First-principles data

DFT-PBEsol predicts that a single Cl adatom on the Ru(10-10) surface has a distance to the nearest Ru atom (at its lowest site) of 2.36 Å, a height above the clean surface's outermost atom (at its lowest site) of 2.02 Å, a Bader charge (at its lowest site) of -0.43 e and a magnitude of its Hirshfeld spin moment (at its lowest site) of 0.00 μB.